Computed values

In experiments on PdFe (disordered fcc, Fm-3m), the saturation moment per atom is 1.5 μB (298 K, atomically disordered). When PdFe (R-3m) is calculated with SCAN, the net moment is 1.7 μB/atom. We ran r2SCAN on HfMoO4 (P4/mmm) (remark: not the ground state) and found that its net moment is 0.3 μB/atom. When ScMnCo (Amm2) (+2% biaxial strain in the (100) plane, other dimensions held) is calculated with PBE (remark: doubtful), the net moment is 0.5 μB/atom. We ran LDA on Cu3Mn2 (C2/m) (+3% biaxial strain in the (001) plane) and found that its net moment is 1.3 μB/atom.